Calculated properties

| compound | space group | system | theory | remark | result |
|---|---|---|---|---|---|
| O interstitial in amorphous In-Zn-O (In:Zn = 5:1) | - | at a site where it rests at charge 0 as a peroxide ion, with O bonded to Zn at 1.98 Å, Zn at 2.05 Å, In at 2.22 Å, and O bonded to Zn at 2.01 Å, In at 2.42 Å, In at 2.44 Å | r2SCAN | a learned potential made the glass; not checked against measurements, and a related check on crystals missed; a single hole may be bound too weakly; one site in one model; includes a lasting rearrangement of the glass | defect correlation energy U_eff -0.78 eV |
| an isolated pair of neutral Ni and Zr atoms | - | lowest electronic state found, head-on collision, by centre-of-mass energy | scalar-relativistic ωB97M-V | not checked against measurements | r_min(E = 1000 eV) 0.599 angstrom; r_min(E = 3000 eV) 0.4185 angstrom |
| the second intermediate in the aqueous oxidation of the Si-As bond of Si(OH)3-AsH2 (a cluster model of arsenic-doped silicon) by peracetic acid | - | 3 further explicit waters, etchant at 1 mol/L, multistep oxidation; at this point: adduct after the oxidant has split | ωB97M-V/SMD//B3LYP-D4 | - | Si-As WBO (bond to leaving group) 0.54; partial charge on the central Si from IAO population analysis 1.72 e; IAO charge on the leaving As 0.80 e |
| reaction P(SiH3)3(g) → P(SiH3)2(g) + SiH3(g) | - | - | r2SCAN-D4//ωB97X-D3(BJ) | not checked against measurements | bond cleavage energy at 0 K 2.93 eV |
| polar orthorhombic (Pca21) HfO2 with Be on 9.38% of the cation sites and compensating vacancies on 4.69% of the O sites | - | stress-free, one quasi-random Hf29Be3O61 cell, lowest unconstrained path found for polarization reversal in 32 formula units | r2SCAN | not checked against measurements; the polar phase is strongly distorted; a more distorted form of the stress-free polar phase is lower | polarisation switching barrier 40.3 meV per formula unit |
| hydroxylated monoclinic HfO2(-111), with 2.3 terminal OH and 2.3 bridging OH per nm² | - | surface O atom (bonded to Hf, and to Mo of the adsorbate; 0.7 Å above the adsorbate-free surface's top heavy atom) beside the adsorbed product of the step O-MoF5* + H2O → O-MoF4(OH)* + HF (earlier: MoF6 binds at O-H and loses F as HF), coverage 0.76 per nm² | r2SCAN on r2SCAN+rVV10 geometries | the product may have lower forms; less sure, as electrons probably drifted into a level that the hole pulls down | Bader charge of O with the core hole (hole charge included) -0.58 e |
| amorphous multicomponent oxide with In, Ga and Zn cations in a mole ratio of 2:1:1 | - | Ga atom (with a share of the trapped electrons; neighbours O at 1.83, 1.87 and 1.91 Å; nearest metal Ga at 2.64 Å; 1.58 Å from the defect) at an O vacancy (charge 0; the missing O was bonded to 1 In and 2 Ga; nearest metals Ga at 1.6 Å, Ga at 1.6 Å, In at 2.1 Å, Zn at 3.2 Å and In at 3.2 Å) | HSE06 on r2SCAN geometries | such values missed their lab check; a learned potential made the glass | C_Q (e²qQ/h) of ⁷¹Ga -12.0 MHz; electric-field-gradient (EFG) asymmetry η 0.43 |
| polar o-ZrO2 with 6.25% of the cations replaced by Er and 1.56% of the O sites left vacant as compensation | - | zero external stress, random alloy modelled by one Zr30Er2O63 SQS | r2SCAN+rVV10 | - | mean strain-clamped static permittivity, electronic plus ionic 25.2; static relative permittivity εr along the long axis a at constant strain 21.1; static dielectric constant along b at fixed strain 26.3; static dielectric constant along the polar c axis at fixed strain 28.1 |
| hydroxylated anatase TiO2 (001) facet with 4.7 singly coordinated OH groups per nm² | - | C atom (in C9H21O6Ti; bonded to H, O and 2 C; one of 2 alike) of the adsorbed product of the step O-Ti(OiPr)3* + O3 → O-Ti(OiPr)2(OCMe2-OOOH)* (earlier: Ti(OiPr)4 binds at O-H and loses OiPr as iPrOH), surface concentration Γ = 0.78 nm⁻² | r2SCAN ΔSCF on r2SCAN+rVV10 geometries | not checked against measurements; the real surface's full reconstruction is left out; the product may have lower forms | core-level C 1s binding-energy shift (relative to C bonded to H, O and 2 C in gaseous Ti(OiPr)4) -0.60 eV; initial-state part of the C 1s shift (relative to C bonded to H, O and 2 C in gaseous Ti(OiPr)4) 0.33 eV; final-state (screening) part of the C 1s shift (relative to C bonded to H, O and 2 C in gaseous Ti(OiPr)4) -0.93 eV |
| NiSi | Pnma, #62 | hydrogen interstitial (H_i), preferred site, H chemical potential from H2(g) | RPBE on rescaled r2SCAN geometries | not checked against measurements | heat of solution without zero-point correction 1.10 eV; solution energy including r2SCAN zero-point energy 1.13 eV |
| ZrTiAs | I4/mmm, #139 | geometry optimized at the r²SCAN level | HSE06 + Boltzmann transport with a constant mean free path | not checked against measurements | three-axis average of the transverse orbital MR at a field-mean free path product of 100 T nm 2.7 %; three-axis average of the transverse orbital MR at a field-mean free path product of 1000 T nm 72 %; orbital Δρ∥/ρ0 averaged over three axes at Bℓ = 100 T·nm 1.4 %; orbital Δρ∥/ρ0 averaged over three axes at Bℓ = 1000 T·nm 26 % |
| InGaZnO4:Sb (R3m) at a doping concentration of 7.7×10²⁰ cm⁻³ (6.25% of Zn replaced) | - | Ga and Zn on separate crystal planes, periodically arranged neutral dopants, cell fixed to the undoped r2SCAN one, site point group m, spin-orbit interaction omitted | TASK on r2SCAN geometries | not checked against measurements | valence-band shift ΔEv relative to the undoped crystal, aligned at the host cores -0.068 eV; band-unfolding weight of the VBM state 86 %; antimony character of the valence band edge 0.1 %; CBM energy of the doped crystal relative to the pristine CBM, after alignment at the host cores 0.207 eV; CBM spectral weight 79 %; atom-projected weight of Sb at the conduction band edge EC 6.1 % |
| one Na atom on free-standing monolayer h-BN with a single B vacancy, at 4% biaxial tension | - | - | HSE06+rVV10 on r2SCAN+rVV10 geometries | not checked against measurements; leaving the opening costs more | through-sheet diffusion barrier from where the atom lands 2.27 eV |
| gaseous ZrCl(OH)3⁻ | - | doublet, anion of: chlorotrihydroxozirconium | ωB97X-D3(BJ) | the ion is at best metastable | Hirshfeld charge on Zr 0.41 e; Hirshfeld charge on Cl -0.45 e; algebraically smallest sum of Hirshfeld atomic charges over one hydroxo ligand -0.34 e; maximum OH ligand charge (Hirshfeld) -0.30 e; Hirshfeld spin density on Zr 0.89; Hirshfeld spin density on Cl 0.04 |
| dried a-SiO2 with strained, exposed Si atoms and 1.4 free OH groups per nm² | - | O atom (in OH; bonded to H, and to Si of the surface; accepting an H bond from O, donating an H bond to O) of reacted H2O (split into OH (on Si) and H (on O)), surface concentration Γ = 0.69 nm⁻² | HSE06 ΔSCF on r2SCAN+rVV10 geometries | not checked against measurements; one small patch, and a learned potential made the glass; the surface is metastable, as it has a lower form; other products may be lower | O 1s chemical shift referenced to the oxygen atom bonded to 2 H in the free H2O molecule -1.04 eV |
| clean (111) facet of Cu | - | H2O adsorbed on a full inhibitor layer of pyridine (bound by pyridine → C5H4N* + ½ H2; 4.7 per nm²), simulation cell cross-section 1.48 nm² | rev-vdW-DF2//r2SCAN+rVV10 | r2SCAN+rVV10 missed its lab check on layers' densities and losses | E_ads of the molecule (negative = bound) -0.27 eV |